DFT results

* cupromolybdite (Mo2Cu3O9): r2SCAN mean on site force constant (Cu) 200 N/m, mean on site force constant (Mo) 931 N/m, mean on site force constant (O) 253 N/m
* Ti3Bi2La2O12 [I4/mmm], conduction-band electrons: r²SCAN with spin–orbit coupling Seebeck coefficient at 600 K (doping 1e+18 per cm³) -561 μV/K, Seebeck coefficient at 600 K (doping 1e+19 per cm³) -364 μV/K, Seebeck coefficient at 600 K (doping 1e+20 per cm³) -186 μV/K, Seebeck coefficient at 600 K (doping 1e+21 per cm³) -79 μV/K